Computed values

Q: What does r²SCAN (VASP, relaxed) give for the Sb-on-Si substitution with 1 Ti, 2 Ge and 2 Si neighbours at the a-Ti₀.₆₂(Si,Ge)0.38-on-Si₀.₅Ge₀.₅ contact (layer 2, site 3, sample 2)?
A: The E_seg relative to the bulk is -1.56 eV, the change in n-type Schottky barrier height is 0.0404 eV and the ΔV (doped − undoped) is 6.12 Å³.